crystal, symmetry, method, incompressibility [GPa]
SnBiTe3, R-3, HSE06+D3(BJ), 32
Ta₂WSiC₄, "P3m1, No. 156", PBEsol, 227